Compound, Space group, Case, Functional, Remark, Result
Zr3TiV4Ge4, I4mm, -, PBEsol, -, density of states within about 0.4 eV of the Fermi level 0.528 states/eV per atom; shear modulus (Hill average) 69.38 GPa; Young's modulus (Hill average) 182.0 GPa; elastic constant C11 347.8 GPa; elastic constant C12 34.81 GPa; elastic constant C13 92.07 GPa
BiSAt, "P2_1/m, monoclinic", "ε_[100] = +3%, uniaxial", HSE06+D3(BJ), without LO-TO splitting, top optical phonon 259 cm⁻¹